formula, system, method, remark, result
F-terminated Si(100)-(2×1) (one F per dimer atom), "N atom (bonded to 2 C and Si, and to Si of the surface) of intact adsorbed SiMe3(NMe2), coverage 0.85 per nm²", PBEsol ΔSCF on r²SCAN+rVV10 geometries, "its lab check passed, but had no case like this", "N 1s core-level binding energy (CLBE, from the surface's pre-adsorption vacuum level, aligned to one measured peak) 406.19 eV"
the gas-phase dissociation c-C4H2F4⁻ → C4H2F3 (SMILES F[C]1C=CC1(F)F) + F⁻, "parent molecule: 3,3,4,4-tetrafluorocyclobutene", ωB97M-V//ωB97X-D3(BJ), not checked against measurements, ΔE of dissociation at 0 K 1.62 eV
CrB-type NiB, -, GGA-PBEsol, not checked against measurements, ballistic conductance per unit area across the (111) plane 0.681 ×10¹⁵ S/m²; average Sharvin conductance per unit area over all plane orientations 0.695 ×10¹⁵ S/m²
amorphous HfO2 with 6.7 OH per nm², "reaction Ru(tmm)(CO)3 → Ru(tmm)(CO)2* + CO (Ru(tmm)(CO)3 = tricarbonyl(trimethylenemethane)ruthenium) at a full inhibitor layer of aniline (bound by aniline + OH* → C6H6N* + H2O; 4.2 per nm²), 1.19 nm² cell", HSE06-D3(BJ)//r²SCAN+rVV10, "not checked against measurements; a surface atom is drawn up, over an unknown barrier; from a constrained structure, not a true saddle; one patch of a glass that a learned potential made", "TS energy relative to separated reactants 3.20 eV; activation energy Ea referenced to the adsorbed state 3.74 eV; ΔETS, inhibited minus uninhibited surface, each at its best site 2.49 eV"